DFT results

crystal	system	theory	remark	min. Ta–Ta NN distance [Å]	shortest Ta–N distance [Å]	shortest Ta–Ru distance [Å]	min. N–N NN distance [Å]	shortest N–Ru distance [Å]	min. Ru–Ru NN distance [Å]
Ru60Ta15N25 with an amorphous structure	melt-quenched	DFT (PBEsol)	its elements have begun to separate, so it may depend on the cell's size; a learned potential made the glass	2.94	1.94	2.51	2.43	1.90	2.38